First-principles data

formula; system; functional; remark; mixing energy relative to isostructural Cd2I3Cl and Cd2Br3Cl sheets [meV per atom]
Cd4I3Br3Cl2; sheet; r2SCAN meta-GGA; doubtful: the cell and its end members may not have kept one structure; 1.090
Cd2I2BrCl; sheet; r2SCAN meta-GGA; doubtful: the cell and its end members may not have kept one structure; 0.380